First-principles data

With r2SCAN-L, we obtain for P$_{4}$S$_{3}$Se$_{2}$ [C2/c] a mean electron effective mass of 0.57 m_e.
With LDA (VWN), we obtain for GaO$_{3}$Sb [Pm$\bar{3}$m] a mean electron effective mass of 0.16 m_e.
Calculations on As$_{2}$CdLaLi [P3m1] (-1.5% biaxial strain parallel to (0001)) with PBEsol yield a mean electron effective mass of 0.37 m_e.
Calculations on C$_{8}$H$_{20}$Cu$_{2}$I$_{2}$N$_{4}$S$_{4}$ [P$\bar{1}$] (2 GPa) with LDA (remark: doubtful) yield a mean electron effective mass of 4.10 m_e.
Calculations on C$_{2}$H$_{6}$Cl$_{5}$TaTe [Cmc2$_{1}$] (2 GPa) with r2SCAN+rVV10 (remark: doubtful) yield a mean electron effective mass of 3.35 m_e.
Calculations on F$_{3}$TlYb [Pm$\bar{3}$m] with PBEsol yield a mean electron effective mass of 0.43 m_e.
Calculations on CIn$_{2}$S [I$\bar{4}$2d] with LDA yield a mean electron effective mass of 0.08 m_e.
Calculations on S$_{2}$Se$_{4}$W$_{3}$ [P3m1] (+1.5% uniaxial strain parallel to [11$\bar{2}$0]) with rev-vdW-DF2 yield a mean electron effective mass of 0.43 m_e.